Computed values

| Compound | System | Method | Remark | C_Q(²H) [MHz] | Electric field gradient asymmetry parameter |
|---|---|---|---|---|---|
| InGaZnO4 (amorphous, quench rate = 270 K/ps) | H atom (neighbours Ga at 1.59 Å (which has 3 O), In at 2.36 Å (4 O); nearest O at 2.55 and 2.58 Å) at an O vacancy holding one H (charge +1; as H on metal; the missing O was bonded to 2 In, 1 Ga and 1 Zn; nearest metals Ga at 1.8 Å, Zn at 2.2 Å, In at 2.6 Å, In at 2.8 Å and Ga at 3.3 Å) | LAK on r2SCAN geometries | such values missed their lab check, which had only other elements; a learned potential made the glass | 0.069 | 0.13 |